Calculated properties

| crystal | system | theory | remark | result |
|---|---|---|---|---|
| amorphous In-Ga oxide (In:Ga = 2:1) | O atom (bonded to 4 In at 2.16 to 2.30 Å), defect-free, quenched sample 3 | DFT-r2SCAN | such values missed their lab check; a learned potential made the glass | quadrupole coupling C_Q of ¹⁷O -1.96 MHz; field-gradient asymmetry η 0.89 |
| P diffusion along the coincidence interface of Rh(111) with Al-terminated α-Al2O3(0001) | 3:1 coincidence cell, rotation angle 30°, Al2O3 strained by -2.2% and -2.2% | DFT-PBEsol | the same calculation in r2SCAN missed its lab check; an idealized interface; the cell's two interfaces act on each other across the thin layer | energy of the substitutional P above the most stable state of P there 0.00 eV; energy of the pair of substitutional P and a vacancy on Rh sites above the most stable state of P there 0.72 eV; energy of the P interstitial or interstitialcy above the most stable state of P there 1.57 eV |